[r2SCAN+rVV10] Sr/GaS monolayer with one upper-face S monovacancy (one Sr atom, no substrate), deposited from above, final relaxed position: net Bader charge of Sr = 1.53 e, site-projected moment of Sr (Hirshfeld scheme) = 0.00 μB, total spin magnetic moment = 0.0 μB, shortest Sr–S interatomic distance = 2.72 angstrom, shortest Sr–Ga interatomic distance = 3.02 angstrom
[r2SCAN] single interstitial Sr atom in a-HfO2, charge state +2, ground-state site in each structural model, averaged over models (remark: a learned potential made the glass): net Bader charge of Sr = 1.60 e, total spin magnetic moment = 0.0 μB
[r2SCAN] monoclinic hafnium oxide in P21/c, Si-Sr pair (Si_{Hf}–Sr_{Hf}), charge -2, atom: Sr with 8 O at 2.27 to 3.13 Å, part of the defect: Sr Bader charge q (ground state) = 1.59 e